Compound  Space group  System  Theory  Result
NiGaSi  F-43m  -  r2SCAN meta-GGA  G 54 GPa; Young's modulus 144 GPa
Li2Ca2ZnGeAs4  C2/m  -  r2SCAN meta-GGA  G 37 GPa; Young's modulus 90 GPa
AgAl2F7  Imma  -  r2SCAN meta-GGA  volume per atom 12.2 Å^3/atom
CoPtGe2  P21/m  -  r2SCAN meta-GGA  theoretical density 11.36 g/cm^3; decomposition energy (negative if stable) -16 meV atom⁻¹; cohesive energy Ec 4.85 eV/atom; DOS(EF) 0.19 per eV per atom
Hf6Ta3Sn4C6  P-3m1  -  r2SCAN meta-GGA  total magnetic moment per atom 0.00 Bohr magnetons per atom
PbLa6O4(PO4)4  P-1  -  r2SCAN meta-GGA  compression modulus 87 GPa
(AsH3)(H2S)3(As4S4)4  P1  neutral V_{As}, under arsenic-rich conditions  r2SCAN+rVV10  defect formation energy 0.83 eV
LuAgTe2  P-421m  -  HSE06 hybrid DFT  calculated energy band gap 1.41 eV
Zr5AgIn2  Cmmm  (100) surface  r2SCAN meta-GGA  specific surface energy 1.53 J m-2
Cd3SiO5  P4/nmm  -  the study of doping limits (r2SCAN, against HSE06's band edges)  Fermi-level limit for hole doping, measured upward from the top of the valence band 1.09 eV; CBM energy minus n-type Fermi-level pinning energy -1.03 eV
Lu2ZrN2  P-3m1  (0001) facet  r2SCAN+rVV10  specific surface energy 1.53 J m-2
NdPt4In  C2221  no spin  r2SCAN meta-GGA  ΔHf -0.88 eV/atom
Zn29PtTe24S6  C2  -  HSEsol  ΔHf -0.60 eV/atom
TiRh3Ga2  P4/nmm  -  r2SCAN-L  total magnetic moment per atom 0.00 Bohr magnetons per atom
Ca4LaO4N  I4/m  -  HSE06 hybrid DFT  calculated energy band gap 1.88 eV
Ni7Al2O10  Pmma  -  r2SCAN+U  G 111 GPa; Young's modulus 282 GPa